Simulation summary

When the (110) surface of V5Mo4 (I4/mmm) (12.9 Å film) is calculated with r2SCAN+D3(BJ)-ATM, the surface energy σ is 3.1 J/m^2.

When the (101) facet of In2Rh2Sn (P4/mbm) (11.4 Å film) is calculated with LDA (remark: doubtful: it includes the strain energy of another functional's geometry), the surface energy σ is 1.4 J/m^2.

When the (110) facet of rock-salt NpSe (8.0 Å film) is calculated with LDA+SOC (remark: doubtful: it includes the strain energy of another functional's geometry), the surface energy σ is 1.5 J/m^2.

When the (010) facet of Pt2Ti (Immm) (11.3 Å film) is calculated with r²SCAN, the surface energy σ is 2.7 J/m^2.

We ran SG4 on the (010) surface of Zr2Ti3RuN6 (C2/m) (13.8 Å film) (remark: doubtful: it includes the strain energy of another functional's geometry) and found that its surface energy σ is 2.6 J/m^2.

We ran GGA-PBEsol on the (110) facet of Se8Sn2Zr3 (C2/m) (20.0 Å film) and found that its surface energy σ is 0.4 J/m^2.

When the (010) facet of ordered Zr0.5Ti0.5Si2 (P-1) (10.0 Å film) is calculated with r²SCAN, the surface energy σ is 1.7 J/m^2.

When the (10-10) facet of CMgN2 (R-3m) (4.7 Å film) is calculated with r²SCAN, the surface energy σ is 1.6 J/m^2.